* CuAgMnSiS4 in I-4: HSE06 E_f -0.71 eV atom⁻¹
* V5GaAl2 in I4/mmm: LDA (remark: doubtful: it includes the strain energy of another functional's geometry) E_f -0.17 eV atom⁻¹